Simulation summary

Y$_4$MgZnSe$_8$ in F$\bar{4}$3m was studied in r²SCAN (remark: doubtful: it includes the strain energy of another functional's geometry), where its energy of mixing ΔE$_{mix}$ (reference states: Y$_2$ZnSe$_4$ and Y$_2$MgSe$_4$, both in space group Fd$\bar{3}$m) equals 1.540 meV/atom.